DFT results

H-terminated Si(100)-(2×1) (one H per dimer atom), etch step (*Si)2(*SiH)Si• + IF5(g) → (*Si)2(*SiH)SiF + IF4(g) (the dangling bond taking F from IF5), A$_{cell}$ = 1.18 nm²
functional: r²SCAN+rVV10
Si-F distance at the transition state (a bond that the reaction forms): 2.55 Å
F-I distance at the transition state (a bond that the reaction breaks): 1.91 Å

β-Si$_{3}$N$_{4}$(0001) with a mixed termination of 6.0 NH and 6.0 Cl per nm², etch step (*N)SiCl3 + HF(g) → *NH + SiCl3F(g) (HF breaking the last Si-N back bond; once the site has reacted with 2 HCl), A$_{cell}$ = 1.50 nm²
functional: r²SCAN+rVV10
remark: includes the strain of a crowded layer
Si-F distance at the transition state (a bond that the reaction forms): 2.73 Å
N-H distance at the transition state (a bond that the reaction forms): 1.18 Å
F-H distance at the transition state (a bond that the reaction breaks): 1.28 Å
Si-N distance at the transition state (a bond that the reaction breaks): 1.85 Å
lower bound on the transition state's imaginary frequency: 387 cm-1